Calculated properties

wolframite-type MgWO4 (P2/c), carriers: holes / full matrix elements in PBEsol, on HSE06's bands / hole mobility from full matrix elements 4 cm²/(V s)